Formula; Case; Functional; Remark; Result
amorphous In2O3; "O atom (neighbours In at 2.05 Å (which has 5 O), In at 2.09 Å (5 O), In at 2.17 Å (5 O); 2.78 Å from the defect) at an O vacancy (charge +2; the missing O was bonded to 4 In; nearest metals In at 2.1 Å, In at 2.2 Å, In at 2.9 Å, In at 3.0 Å and In at 3.9 Å)"; DFT-r2SCAN; "such values missed their lab check; a learned potential made the glass"; "¹⁷O quadrupole coupling C_Q (eQV_zz/h) 3.44 MHz; quadrupolar asymmetry parameter η_Q 0.10"
amorphous InGaZnO4 of low density (5.24 g/cm³); "O atom (bonded to 3 In and 1 Zn; 2.75 Å from the defect) at an O vacancy holding two H (charge 0; as two H on metals; the missing O was bonded to 2 In and 2 Zn; nearest metals Zn at 2.1 Å, In at 2.2 Å, Zn at 2.6 Å, In at 3.2 Å and Ga at 3.4 Å)"; LAK on r2SCAN geometries; "such values missed their lab check; a learned potential made the glass; includes a lasting rearrangement of the glass"; ¹⁷O quadrupole coupling C_Q (eQV_zz/h) 2.23 MHz
amorphous gallium zinc oxide with an atomic Ga:Zn ratio of 1:2; "O atom (bonded to 2 Ga and 2 Zn; 3.39 Å from the defect) (the higher in coupling of 2 such) at an O vacancy holding one H (charge -1; as H on metal; the missing O was bonded to 2 Ga and 1 Zn; nearest metals Ga at 1.6 Å, Ga at 1.7 Å, Zn at 2.1 Å, Zn at 2.6 Å and Zn at 3.5 Å)"; DFT-r2SCAN; "such values missed their lab check; a learned potential made the glass; metals trap two of the electrons, and in HSE06 such forms are almost never as stable as charge +1"; "¹⁷O quadrupole coupling C_Q (eQV_zz/h) 2.93 MHz; quadrupolar asymmetry parameter η_Q 0.40"
amorphous In-Ga oxide (In:Ga = 1:1); "O atom (bonded to 2 In and 1 Ga; 3.04 Å from the defect) at interstitial H (charge +1; as a hydroxyl; nearest metals In at 2.7 Å, In at 2.7 Å, In at 2.7 Å, Ga at 3.0 Å and In at 3.3 Å)"; LAK on r2SCAN geometries; "such values missed their lab check; a learned potential made the glass"; ¹⁷O quadrupole coupling C_Q (eQV_zz/h) 5.45 MHz
amorphous indium gallium oxide with an atomic In:Ga ratio of 1:2; "O atom (bonded to 1 In and 2 Ga; 2.70 Å from the defect) at an O vacancy (charge 0; the missing O was bonded to 4 Ga; nearest metals Ga at 1.8 Å, Ga at 2.1 Å, Ga at 2.3 Å, Ga at 2.3 Å and Ga at 3.2 Å)"; LAK on r2SCAN geometries; "such values missed their lab check; a learned potential made the glass"; ¹⁷O quadrupole coupling C_Q (eQV_zz/h) 4.82 MHz
amorphous indium gallium zinc oxide with an atomic ratio of In:Ga:Zn = 5:1:3; O atom (bonded to 3 In at 2.02 to 2.11 Å), quenched structure 2, no defects; LAK on r2SCAN geometries; "such values missed their lab check; a learned potential made the glass"; ¹⁷O quadrupole coupling C_Q (eQV_zz/h) 3.92 MHz
amorphous In-Ga-Zn oxide (In:Ga:Zn = 1:1:2); O atom (bonded to 1 Ga and 3 Zn at 1.87 to 2.18 Å), defect-free, quenched sample 4; LAK on r2SCAN geometries; "such values missed their lab check; a learned potential made the glass; the sign means little, as η is near 1"; ¹⁷O quadrupole coupling C_Q (eQV_zz/h) -3.41 MHz
amorphous indium zinc oxide with an atomic In:Zn ratio of 1:3; "O atom (bonded to 1 In and 3 Zn; 3.60 Å from the defect) at interstitial H (charge +1; as a hydroxyl; nearest metals Zn at 2.3 Å, Zn at 2.4 Å, Zn at 2.5 Å, Zn at 2.6 Å and Zn at 2.7 Å)"; HSE06 on r2SCAN geometries; "such values missed their lab check; a learned potential made the glass"; ¹⁷O quadrupole coupling C_Q (eQV_zz/h) 2.71 MHz